Calculated properties

CaCuVTe₃ (space group P2₁/m), for T = 300 K / r2SCAN+rVV10 / lattice thermal conductivity along the a axis 0.86 W/(m·K) / κph ∥ b 1.7 W/(m·K) / c-axis phonon thermal conductivity kph 0.83 W/(m·K)
Zn3SeS2 (space group Cc), at 300 K / r2SCAN meta-GGA / lattice thermal conductivity 18 W/(m·K) / lattice thermal conductivity κ_pure of isotopically pure material 19 W/(m·K) / lattice thermal conductivity κL for 100 nm grains 6.3 W/(m·K) / lattice thermal diffusivity 9.7 mm²/s / constant-volume heat capacity 1.85 MJ/(m³ K) / heat-capacity-weighted anharmonic linewidth-to-frequency ratio in percent 1.5
Sr₂TbCu₂GaO₇ (space group Ima2), for T = 300 K / r2SCAN meta-GGA / lattice thermal conductivity along the a axis 2.2 W/(m·K) / κph ∥ b 3.3 W/(m·K) / c-axis phonon thermal conductivity kph 4.0 W/(m·K)
MnPS₃ (space group P-31m), for T = 600 K / r2SCAN+rVV10 / lattice thermal conductivity 2.3 W/(m·K) / lattice thermal conductivity κ_pure of isotopically pure material 2.3 W/(m·K) / lattice thermal conductivity κL for 100 nm grains 1.8 W/(m·K) / lattice thermal diffusivity 1.2 mm²/s / constant-volume heat capacity 1.94 MJ/(m³ K) / heat-capacity-weighted anharmonic linewidth-to-frequency ratio in percent 4.4
Y3BiO7 (space group P-1), at 600 K / r2SCAN meta-GGA / lattice thermal conductivity 1.9 W/(m·K) / lattice thermal conductivity κ_pure of isotopically pure material 1.9 W/(m·K) / lattice thermal conductivity κL for 100 nm grains 1.6 W/(m·K) / lattice thermal diffusivity 0.68 mm²/s / constant-volume heat capacity 2.82 MJ/(m³ K) / heat-capacity-weighted anharmonic linewidth-to-frequency ratio in percent 7.2
Sr₅As₂P₆ (space group C2/m), for T = 600 K / r2SCAN+rVV10 / lattice thermal conductivity 1.6 W/(m·K) / lattice thermal conductivity κ_pure of isotopically pure material 1.6 W/(m·K) / lattice thermal conductivity κL for 100 nm grains 1.2 W/(m·K) / lattice thermal diffusivity 1.0 mm²/s / constant-volume heat capacity 1.55 MJ/(m³ K) / heat-capacity-weighted anharmonic linewidth-to-frequency ratio in percent 3.0
BaYF₅ (space group C2/c), for T = 300 K / r2SCAN meta-GGA / lattice thermal conductivity 2.4 W/(m·K) / lattice thermal conductivity κ_pure of isotopically pure material 2.4 W/(m·K) / lattice thermal conductivity κL for 100 nm grains 2.0 W/(m·K) / lattice thermal diffusivity 0.96 mm²/s / constant-volume heat capacity 2.46 MJ/(m³ K) / heat-capacity-weighted anharmonic linewidth-to-frequency ratio in percent 3.7
Nb₂NiRuSn₂ (space group I-42d), for T = 300 K / r2SCAN meta-GGA / lattice thermal conductivity 13 W/(m·K) / lattice thermal conductivity κ_pure of isotopically pure material 13 W/(m·K) / lattice thermal conductivity κL for 100 nm grains 7.4 W/(m·K) / lattice thermal diffusivity 6.3 mm²/s / constant-volume heat capacity 2.07 MJ/(m³ K) / heat-capacity-weighted anharmonic linewidth-to-frequency ratio in percent 0.58